Simulation summary

| Crystal | Space group | Case | Functional | Remark | Result |
|---|---|---|---|---|---|
| W₃MoGe₄Si₄ | P4mm | neutral Mo vacancy (V_Mo), simulation box of 48 atoms | r²SCAN | - | density of states within about 0.4 eV of the Fermi energy 0.187 states/eV per atom |
| Hf₃PtS₄Te₄ | P2/m | neutral S self-interstitial (Sᵢ), simulation box of 24 atoms | r²SCAN+SOC | - | density of states within about 0.4 eV of the Fermi energy 0.231 states/eV per atom |
| TaNb₂WP₄ | Pmm2 | - | HISS | - | density of states within about 0.4 eV of the Fermi energy 0.274 states/eV per atom |
| RhNi3Al4 | P4/mmm | - | HSE | - | density of states within about 0.4 eV of the Fermi energy 0.349 states/eV per atom |
| ThIr₂Ge₂ | Cmme | - | HSE | - | density of states within about 0.4 eV of the Fermi energy 0.380 states/eV per atom |
| Ca₈Sb₅Te | I4̄ | - | r²SCAN+SOC | - | density of states within about 0.4 eV of the Fermi energy 0.427 states/eV per atom |
| IrCo6Pt | P-6m2 | neutral Pt-on-Co antisite (site 1 of 2), 24-atom cell | GGA-PBEsol | - | density of states within about 0.4 eV of the Fermi energy 1.097 states/eV per atom; electron spin polarization in an energy window around EF -15.87 %; net spin magnetisation per cell 30.54 μB; maximum local spin moment 1.688 μB |
| TiCrC | R3m | - | HSE | - | density of states within about 0.4 eV of the Fermi energy 0.580 states/eV per atom |
| EuCuGa₃ | I4mm | - | PBEsol+SOC | not the ground state | density of states within about 0.4 eV of the Fermi energy 1.250 states/eV per atom; maximum local spin moment 6.421 μB; largest orbital moment magnitude on any atom 0.494 μB |
| TiNi₃Si₄ | Pmc2₁ | - | HISS | - | density of states within about 0.4 eV of the Fermi energy 0.272 states/eV per atom |
| Sc3Pd2In4 | P-6 | - | HSE | - | density of states within about 0.4 eV of the Fermi energy 0.287 states/eV per atom |
| CoFePd₃Ni₃ | P4mm | - | r²SCAN | - | density of states within about 0.4 eV of the Fermi energy 1.065 states/eV per atom; electron spin polarization in an energy window around EF -72.17 %; maximum local spin moment 3.385 μB |